formula, symmetry, measured, functional, frequency of the strongest IR mode [cm⁻¹], band strength A of the most intense IR absorption [km/mol], sum of infrared (IR) band intensities [km/mol], maximum polar LO phonon wavenumber [cm⁻¹]
La3CdAlS7, P63, -, r2SCAN meta-GGA, 203, 1155, 6305, 480
maricite-type NiNaPO4, -, -, r²SCAN+U and HSE06, 1078, 751, 4219, 1165
LaGeS3, P21/c, -, r2SCAN meta-GGA, 151, 231, 1934, 428
wurtzite CdS, P63mc, zone-centre LO phonon = 305 cm⁻¹, r²SCAN+rVV10 and r²SCAN, 238, 355, 545, 300
1T-ZrSe2, P-3m1, -, r²SCAN+rVV10 and r²SCAN, 113, 1711, 1774, 264
10H-SiC, P3m1, "SiC (3C (zincblende), F-43m): zone-centre LO phonon = 974 cm⁻¹ (inelastic X-ray scattering)", r2SCAN meta-GGA, 800, 1671, 2589, 978
marcasite-type OsTe2, -, -, r2SCAN meta-GGA, 208, 255, 923, 237
VOF2, P1, -, r²SCAN+U and HSE06, 816, 404, 2943, 1010
sulvanite Cu3NbSe4, P-43m, -, r2SCAN meta-GGA, 316, 215, 234, 320
TaEuNaKO5, P4/nmm, -, r²SCAN and HSE06, 331, 1902, 5436, 849
HfMgY2O6, P21/c, -, r2SCAN meta-GGA, 420, 896, 8769, 687
Rb2GeS3, C2/m, -, r²SCAN+rVV10 and r²SCAN, 438, 311, 1194, 466
CdSb-type ZnSb, -, -, r2SCAN meta-GGA, 191, 79.8, 306, 202
Ba3ZnO4, R-3c, -, r2SCAN meta-GGA, 211, 1633, 4873, 590
MnO2, P42/m, -, r²SCAN+U and HSE06, 474, 845, 3350, 800
AlCsF4, P-62m, -, r2SCAN meta-GGA, 634, 408, 1684, 730
Mo2FeS4, C2/c, -, r²SCAN and HSE06, 173, 245, 976, 447
Sr6ScGaB6O18, R-3, -, r2SCAN meta-GGA, 1208, 6854, 24157, 1346
Bi2Sr2O5, P21/c, -, r2SCAN meta-GGA, 194, 1218, 7265, 640
β-GaS, P63/mmc, -, r²SCAN+rVV10 and r²SCAN, 296, 451, 493, 359
vacancy-ordered double perovskite SnRb2Br6, -, -, r²SCAN+rVV10 and r²SCAN, 218, 482, 687, 237
MgMn2Si4O12, C2, -, r²SCAN+U and HSE06, 949, 1811, 17166, 1188
HfAg2F6, P-62m, -, r2SCAN meta-GGA, 296, 658, 2035, 475
C18H28FeN14O2Se2, P-1, -, r²SCAN+rVV10 and r²SCAN, 3526, 2130, 9759, 3648